Computed values

hybrid DFT (HSE06) predicts that LiBa2RuO6 [Fm-3m] has a formation energy of -1.8 eV/atom. TPSSh predicts that BaF2 [P63/mmc] (at 16 GPa) has an optical absorption threshold at 10 per micron of 8.608 eV, a 589 nm reflectivity of 6.417 %, an index of refraction at 589 nm of 1.679, an optical extinction coefficient at a wavelength of 589 nm of 0.000, an index of refraction at 193 nm of 1.813 and an optical extinction coefficient at a wavelength of 193 nm of 0.000. Measurements on BaF2 (Fm-3m) at ambient pressure find a refractive index of 1.45 (IR window material). SevenNet-0 (machine-learned potential) predicts that UAg2Ge2 [I4/mmm] has a mean atomic volume of 20 Å³/atom. DFT (r2SCAN) predicts that ScZrTaO6 [P-31c] has a compression modulus of 179 GPa.